DFT results

Heusler LiNi2Ge (Fm-3m), zinc substituting for nickel (Zn_Ni), 1 out of 16 by HSE06 hybrid DFT -> density of states N(E) averaged over approximately EF ± 0.4 eV 0.390 states/eV per atom
CuZnRhO4 (Imma), neutral zinc on the rhodium site (Zn_Rh), supercell of 28 atoms by SCAN+rVV10 -> density of states N(E) averaged over approximately EF ± 0.4 eV 0.621 states/eV per atom
Ir3Fe3Ni (Cmcm) by GGA-PBEsol (remark: not the ground state) -> average nearest-neighbor distance around Fe (CN = 12) 2.567 angstrom
delta-molybdenum mononitride (P63mc), rhenium substituting for molybdenum (Re_Mo) (site 1 of 2), 1 out of 16 by WC (remark: doubtful: it includes the strain energy of another functional's geometry) -> substitution energy E_sub 1.43 eV
WS2O (P6/mmm) by r2SCAN meta-GGA -> V/N 22.7 A^3/atom
Ba4Bi2S (C2/m), (100) surface, 12.3 Å film by HSE06 hybrid DFT -> avg. NN distance rNN 3.264 angstrom, distance between the top and bottom atomic planes of the slab 10.81 angstrom, min. internuclear distance 3.074 angstrom
In2Al2GaP3S3 (Pmm2) by GGA-PBEsol -> bulk modulus B0 47 GPa
ZnGa2Po4 (I-42m) by GGA-PBEsol -> V/N 32.2 A^3/atom
V2Ru (P-3m1), (10-10) surface, 10.9 Å film by GGA-PBEsol -> work function φ 4.26 eV
LaRu2B2, (010)-cut slab, thickness ≈ 9 Å by HSE06 hybrid DFT -> calculated band gap 0.00 eV
VNbO4 (Pbcn) by GGA-PBEsol -> bulk modulus B0 242 GPa
ordered Zn0.2Cd0.8S0.8Se0.2 (P1) by BEEF-vdW (remark: doubtful: it includes the strain energy of another functional's geometry) -> ΔH_mix relative to Cd5S4Se (I-4) and Zn5S4Se (I-4) 4.815 meV/atom
TiAu8 (I4/mmm), platinum substituting for gold (Pt_Au) (next to 11 Au and 1 Ti), 1 out of 24 by r2SCAN+SOC (remark: doubtful: it includes the strain energy of another functional's geometry) -> substitution energy E_sub -0.21 eV
vacancy-ordered double perovskite cesium tellurium bromide(111) surface, slab thickness = 6.3 Å by r2SCAN meta-GGA -> EA 3.65 eV
Nb6CN2(10-10) surface (P-31m), slab thickness = 13.8 Å by GGA-PBEsol -> surface energy σ 2.99 J/m²
GaAlNSb(010) surface (Cc), slab thickness = 7.5 Å by DFT-LDA -> IP 4.65 eV